gas-phase reaction Zr(OH)₃Cl + H₂O → Zr(OH)₄ + HCl by ωB97X-D3(BJ) -> Zr–Cl bond distance (reacting bond, first reactant) 2.38 Å, Zr–Cl Mayer bond order in the first reactant (reacting bond) 0.94, net charge on the Zr atom in reactant 1 by Hirshfeld partitioning 0.83 e, H–O interatomic distance for the bond undergoing reaction in the second reactant 0.96 Å, Mayer bond order (MBO) of the reactive H–O bond in the second reactant 1.00
gas-phase reaction ZrCl₄ + PH₃ → Zr(PH₂)Cl₃ + HCl by ωB97X-D3(BJ) -> Zr–Cl bond distance (reacting bond, first reactant) 2.31 Å, Zr–Cl Mayer bond order in the first reactant (reacting bond) 1.12, net charge on the Zr atom in reactant 1 by Hirshfeld partitioning 0.63 e, H–P interatomic distance for the bond undergoing reaction in the second reactant 1.42 Å, Mayer bond order (MBO) of the reactive H–P bond in the second reactant 0.98